{"formula": "TiSnS2Se2", "sg": "Pm, no. 6", "case": "pressurized to 4 GPa", "xc": "optB88-vdW", "density of states within about 0.2 eV of the Fermi level [states/eV per atom]": 0.268}
{"formula": "AgPt2Zn", "sg": "I-4m2", "case": "on the lattice of RhPt2Zn", "xc": "DFT (r2SCAN)", "density of states within about 0.2 eV of the Fermi level [states/eV per atom]": 0.495, "mean Fermi velocity [10⁵ m/s]": 5.221, "Drude plasma energy (mean over directions) [eV]": 5.606, "Drude plasma energy (in the basal plane) [eV]": 5.250, "Drude plasma energy (along c) [eV]": 6.257, "resistivity times mean free path, ρλ (mean over directions) [10⁻¹⁶ Ω m²]": 10.64}
{"formula": "Rh2AgIn3", "sg": "P4/mmm", "xc": "MS2", "density of states within about 0.2 eV of the Fermi level [states/eV per atom]": 0.393}
{"formula": "CaAu2Si", "sg": "R-3m, no. 166", "case": "in the CaCu2Si lattice", "xc": "DFT (PBEsol)", "density of states within about 0.2 eV of the Fermi level [states/eV per atom]": 0.402, "mean Fermi velocity [10⁵ m/s]": 8.069, "Drude plasma energy (mean over directions) [eV]": 7.011, "Drude plasma energy (in the basal plane) [eV]": 8.196, "Drude plasma energy (along c) [eV]": 3.623, "resistivity times mean free path, ρλ (mean over directions) [10⁻¹⁶ Ω m²]": 9.631}
{"formula": "YZrC2", "sg": "P4/mmm", "case": "on the lattice of YZrN2", "xc": "DFT (LDA)", "density of states within about 0.2 eV of the Fermi level [states/eV per atom]": 0.373, "mean Fermi velocity [10⁵ m/s]": 6.813}
{"formula": "Y2ZrN3", "sg": "P-3m1, no. 164", "case": "pressurized to 12 GPa", "xc": "r2SCAN+D3(BJ)", "density of states within about 0.2 eV of the Fermi level [states/eV per atom]": 0.173}
{"formula": "delafossite PdCoO2", "xc": "WC", "density of states within about 0.2 eV of the Fermi level [states/eV per atom]": 0.181, "mean Fermi velocity [10⁵ m/s]": 4.699}
{"formula": "Cu7Ge", "sg": "Fm-3m, no. 225", "case": "+0.75% shear deformation between [110] and [001]", "xc": "DFT (PBEsol)", "density of states within about 0.2 eV of the Fermi level [states/eV per atom]": 0.277, "energy relative to the unstrained cell [meV/atom]": 0.189, "shear stress [GPa]": 0.679}
{"formula": "Ta2MoVC4", "sg": "Pmm2, no. 25", "xc": "hybrid DFT (HSE06)", "density of states within about 0.2 eV of the Fermi level [states/eV per atom]": 0.541}
{"formula": "CaAg2In", "sg": "P4/mmm", "xc": "DFT (r2SCAN)", "density of states within about 0.2 eV of the Fermi level [states/eV per atom]": 0.459, "Drude plasma energy (mean over directions) [eV]": 7.059, "Drude plasma energy (in the basal plane) [eV]": 6.462, "Drude plasma energy (along c) [eV]": 8.122, "resistivity times mean free path, ρλ (mean over directions) [10⁻¹⁶ Ω m²]": 10.13, "resistivity times mean free path, ρλ (in the basal plane) [10⁻¹⁶ Ω m²]": 11.40}
{"formula": "Zr2RuGe", "sg": "P2_1/m, no. 11", "case": "in the Zr2CoGe lattice", "xc": "hybrid DFT (HSE06)", "density of states within about 0.2 eV of the Fermi level [states/eV per atom]": 0.464}
{"formula": "Cd3Pt4Al", "sg": "I4/mmm, no. 139", "xc": "r2SCAN+SOC", "density of states within about 0.2 eV of the Fermi level [states/eV per atom]": 0.237}
{"formula": "Hf3VC2Si2", "sg": "P3m1, no. 156", "xc": "r2SCAN+rVV10", "density of states within about 0.2 eV of the Fermi level [states/eV per atom]": 0.351, "spin polarisation near the Fermi level [%]": 5.75, "largest spin moment on one atom [μB]": 0.641}
{"formula": "LaZr3", "sg": "Cmmm, no. 65", "xc": "BEEF-vdW", "density of states within about 0.2 eV of the Fermi level [states/eV per atom]": 1.484, "mean Fermi velocity [10⁵ m/s]": 3.456}
{"formula": "TiO", "sg": "P-62m", "case": "+3% biaxial strain in the (0001) plane", "xc": "hybrid DFT (HSE06)", "density of states within about 0.2 eV of the Fermi level [states/eV per atom]": 0.079, "energy relative to the unstrained cell [meV/atom]": 27.05, "mean in-plane stress, positive in tension [GPa]": 13.43}
{"formula": "Cu2Si", "sg": "Immm, no. 71", "xc": "N12", "density of states within about 0.2 eV of the Fermi level [states/eV per atom]": 0.269, "mean Fermi velocity [10⁵ m/s]": 8.800, "energy relative to the P-62m structure [meV/atom]": 19.48}
{"formula": "Zr3SiC", "sg": "Pm-3m, no. 221", "xc": "DFT (LDA)", "density of states within about 0.2 eV of the Fermi level [states/eV per atom]": 0.736}
{"formula": "FeNiP", "sg": "P-62m", "case": "+5.4% shear strain between [11-20] and [0001]", "xc": "AM05+SOC", "density of states within about 0.2 eV of the Fermi level [states/eV per atom]": 0.733, "largest spin moment on one atom [μB]": 1.426, "largest orbital moment on one atom, in size [μB]": 0.030}
{"formula": "NbVN", "sg": "P31m, no. 157", "xc": "WC", "density of states within about 0.2 eV of the Fermi level [states/eV per atom]": 0.463}
{"formula": "YPdGa6", "sg": "P4/mmm", "xc": "optPBE-vdW", "remark": "doubtful", "density of states within about 0.2 eV of the Fermi level [states/eV per atom]": 0.309}
{"formula": "TaNb6Au", "sg": "Pm-3, no. 200", "xc": "r2SCAN+SOC", "remark": "doubtful: the average over energy may be far from the value at the Fermi level itself, and can even change the other way", "density of states within about 0.2 eV of the Fermi level [states/eV per atom]": 1.270}
{"formula": "Zr2Co2Ag", "sg": "Immm, no. 71", "xc": "AM05", "density of states within about 0.2 eV of the Fermi level [states/eV per atom]": 0.904, "spin polarisation near the Fermi level [%]": -4.01, "largest spin moment on one atom [μB]": 0.303}
{"formula": "IrNiSi2", "sg": "Pmm2", "xc": "optB88-vdW", "density of states within about 0.2 eV of the Fermi level [states/eV per atom]": 0.300, "mean Fermi velocity [10⁵ m/s]": 5.321}
{"formula": "Ni2PdS4", "sg": "Cmmm, no. 65", "case": "pressurized to 6 GPa", "xc": "DFT (LDA)", "density of states within about 0.2 eV of the Fermi level [states/eV per atom]": 0.572}
{"formula": "Bi4Se2S", "sg": "R-3m, no. 166", "xc": "HISS", "density of states within about 0.2 eV of the Fermi level [states/eV per atom]": 0.062}
{"formula": "TiNiAl2", "sg": "Cmcm, no. 63", "case": "in the ScNiAl2 lattice", "xc": "DFT (PBEsol)", "density of states within about 0.2 eV of the Fermi level [states/eV per atom]": 0.707}
{"formula": "ScTiS", "sg": "P4/nmm, no. 129", "xc": "DFT (LDA)", "density of states within about 0.2 eV of the Fermi level [states/eV per atom]": 1.112, "largest spin moment on one atom [μB]": 0.000}
{"formula": "Zr2CuAs4", "sg": "P-4m2, no. 115", "case": "+1.5% isotropic strain within the (001) plane", "xc": "OFR2", "density of states within about 0.2 eV of the Fermi level [states/eV per atom]": 0.236}
{"formula": "Ca2RhZn3", "sg": "R-3m, no. 166", "xc": "TPSS", "density of states within about 0.2 eV of the Fermi level [states/eV per atom]": 0.624}
{"formula": "TiIr2Au", "sg": "P4/mmm, no. 123", "case": "in the TiIr2Cu lattice", "xc": "optB88-vdW", "density of states within about 0.2 eV of the Fermi level [states/eV per atom]": 0.546, "mean Fermi velocity [10⁵ m/s]": 4.483}
{"formula": "Pt3Rh", "sg": "Pm-3m, no. 221", "xc": "DFT (LDA)", "density of states within about 0.2 eV of the Fermi level [states/eV per atom]": 1.729, "mean Fermi velocity [10⁵ m/s]": 3.654}
{"formula": "TiTaAlC", "sg": "P6_3mc, no. 186", "xc": "LDA+SOC", "density of states within about 0.2 eV of the Fermi level [states/eV per atom]": 0.340}